First-principles data

ωB97M-V//ωB97X-D3(BJ) gives the gas-phase dissociative electron attachment e⁻ + CoEt(CO)3 → Co(CO)3⁻ + C2H5 (remark: not checked against measurements; the double hybrid and the other functionals disagree) a thermochemical reaction threshold ΔE(0 K) of 0.40 eV.